rhombohedral ordered Zr$_{0.8}$Hf$_{0.2}$O$_2$ (R$\bar{3}$m) was studied in SevenNet-l3i5 (machine-learned potential), where its shear modulus (Hill average) equals 96.34 GPa, its Young's modulus (Hill average) equals 254.4 GPa, its elastic constant C11 equals 356.8 GPa, its elastic constant C12 equals 155.4 GPa, its elastic constant C13 equals 194.6 GPa and its elastic constant C33 equals 318.8 GPa.

trigonal Ga$_2$InSbAs$_2$ (P3m1) was studied in PET-OMAD-S (machine-learned potential), where its shear modulus (Hill average) equals 24.78 GPa, its Young's modulus (Hill average) equals 63.92 GPa, its elastic constant C11 equals 79.76 GPa, its elastic constant C12 equals 33.45 GPa, its elastic constant C13 equals 31.04 GPa and its elastic constant C33 equals 109.0 GPa.